Computed values

InAsSnS [R3m] / r2SCAN / ρ: 5.133 g/cm³ / mean distance to the closest neighbouring atom: 2.646 Å / lattice parameter a: 4.661 Å / unit-cell parameter c: 17.57 Å / average As-site bond length (4 nearest neighbors): 2.745 Å
Ga2SbTe3Se [Cm, monoclinic] / r2SCAN / ρ: 5.500 g/cm³ / mean distance to the closest neighbouring atom: 2.605 Å / lattice parameter a: 11.15 Å / b-axis lattice constant: 6.696 Å / unit-cell parameter c: 7.905 Å / interaxial angle β in the conventional cell: 132.3 degrees
MgZn5O6 [P3m1] / r2SCAN / ρ: 5.240 g/cm³ / mean distance to the closest neighbouring atom: 1.970 Å / lattice parameter a: 3.243 Å / unit-cell parameter c: 15.56 Å / average O-site bond length (4 nearest neighbors): 1.973 Å
Cd4Zn2STe5 [P3m1, trigonal] / r2SCAN / ρ: 5.512 g/cm³ / mean distance to the closest neighbouring atom: 2.698 Å / lattice parameter a: 4.447 Å / unit-cell parameter c: 22.00 Å / average Zn-site bond length (4 nearest neighbors): 2.652 Å